crystal, symmetry, case, functional, remark, result
tetragonal Hf2Ge, No. 140, -, DFT-HSE06, -, DOS within ~0.4 eV of E_F 0.297 states/eV per atom
trigonal AuSb4Te7, No. 164, "Pb incorporated on the Sb sublattice (site 2 of 2), 1 in 12", optB88-vdW, -, DOS within ~0.4 eV of E_F 0.416 states/eV per atom
tetragonal Cu2NiSi, No. 119, "neutral vacancy on the Ni sublattice, 32-atom cell", DFT-r2SCAN, -, DOS within ~0.4 eV of E_F 0.387 states/eV per atom
orthorhombic Zn7PtSr2, No. 21, "Ni incorporated on the Zn sublattice (site 4 of 5), 1 in 21", DFT-HSE06, -, DOS within ~0.4 eV of E_F 0.420 states/eV per atom
tetragonal Fe4ScSi2, No. 136, -, HISS, -, DOS within ~0.4 eV of E_F 0.353 states/eV per atom; spin polarisation in the vicinity of the Fermi level -16.82 %; largest atomic spin magnetic moment 2.850 μ_B
rocksalt ScSe, No. 225, "In incorporated on the Sc sublattice, 1 in 16", DFT-r2SCAN, -, DOS within ~0.4 eV of E_F 0.530 states/eV per atom
orthorhombic Cu2CoSc3, No. 65, -, DFT-HSE06, -, DOS within ~0.4 eV of E_F 0.587 states/eV per atom; largest atomic spin magnetic moment 1.649 μ_B
Mg2IrAl3, R-3m, "neutral Ir vacancy, 24-atom cell", DFT-HSE06, -, DOS within ~0.4 eV of E_F 0.280 states/eV per atom
Ba2Ir3AgSn4, P-4m2, "neutral Ba vacancy, 30-atom cell", DFT-r2SCAN, -, DOS within ~0.4 eV of E_F 0.638 states/eV per atom
Mg2Sc3Ag3, C2/m, "neutral Sc vacancy (next to 8 Ag and 6 Sc), 32-atom cell", HISS, -, DOS within ~0.4 eV of E_F 0.521 states/eV per atom
hexagonal GaNiZr, No. 189, "Nb incorporated on the Zr sublattice, 1 in 9", DFT-r2SCAN, -, DOS within ~0.4 eV of E_F 0.447 states/eV per atom
monoclinic Pt2VMoSe8, No. 3, -, r2SCAN+rVV10, doubtful, DOS within ~0.4 eV of E_F 0.306 states/eV per atom; spin polarisation in the vicinity of the Fermi level -27.46 %; largest atomic spin magnetic moment 1.574 μ_B
orthorhombic Pd12Sr, No. 71, "Cd incorporated on the Pd sublattice (site 2 of 3), 1 in 24", r2SCAN-L, -, DOS within ~0.4 eV of E_F 1.236 states/eV per atom
tetragonal InAu2Ti3, No. 123, "neutral In self-interstitial, 24-atom cell", DFT-PBEsol, -, DOS within ~0.4 eV of E_F 1.051 states/eV per atom; spin polarisation in the vicinity of the Fermi level 1.28 %; largest atomic spin magnetic moment 0.544 μ_B
tetragonal Y2SbTe, No. 123, -, r2SCAN+SOC, doubtful, DOS within ~0.4 eV of E_F 0.358 states/eV per atom
monoclinic Ni3PdGeSi3, No. 6, "neutral vacancy on the Pd sublattice, 32-atom cell", GAM, -, DOS within ~0.4 eV of E_F 0.321 states/eV per atom
orthorhombic Pt2CoFe, No. 65, -, BEEF-vdW, -, DOS within ~0.4 eV of E_F 0.937 states/eV per atom; spin polarisation in the vicinity of the Fermi level -60.16 %; largest atomic spin magnetic moment 3.025 μ_B
9R-RuBaO3, -, "Zn incorporated on the Ru sublattice (site 2 of 2), 1 in 6", DFT (LDA), -, DOS within ~0.4 eV of E_F 0.608 states/eV per atom
CuPd6AuSn4, P-3m1, -, BEEF-vdW, -, DOS within ~0.4 eV of E_F 0.367 states/eV per atom
Mg3Sc2Au2Zn, P-4m2, -, HSE12s, -, DOS within ~0.4 eV of E_F 0.421 states/eV per atom
rhombohedral AuPd2Si4, No. 166, "Ge incorporated on the Si sublattice (7-fold site), 1 in 28", DFT (LDA), -, DOS within ~0.4 eV of E_F 0.315 states/eV per atom
cubic Sc3SiC, No. 221, "In incorporated on the Si sublattice, 12.5% In", MGGAC, -, DOS within ~0.4 eV of E_F 0.392 states/eV per atom
Cu3Au-type InPt3, -, "Ta incorporated on the In sublattice, 1 in 8", DFT-PBEsol, -, DOS within ~0.4 eV of E_F 0.603 states/eV per atom
1T-TaS2, P-3m1, "Na substituting for Ta, 25% Na", optB88-vdW, -, DOS within ~0.4 eV of E_F 0.301 states/eV per atom